DFT results

Calculations on tetragonal MoPd6Zn (P4/mmm) with DFT-LDA yield an average DOS within approximately ±0.2 eV of the Fermi level of 0.576 states/eV per atom.

With GGA-PBEsol, we obtain for MgMoN2 (P63/mmc) (+1% uniaxial strain along [0001]) a min. optical phonon freq. at Γ (imag. as negative) of 118.4 cm-1, an average high-frequency dielectric constant of 11.42 and a long-wavelength index of refraction (isotropic average) of 3.380.

With AM05, we obtain for ScCo3B2 (P6/mmm) an average DOS within approximately ±0.4 eV of the Fermi level of 0.620 states/eV per atom.

With GGA-PBEsol, we obtain for rhombohedral cesium hexachloroniobate(V) (R-3) an elastic stiffness coefficient c33 of 27.67 GPa, an elastic stiffness coefficient c44 of 4.60 GPa and a Hill-averaged Poisson ratio of 0.275.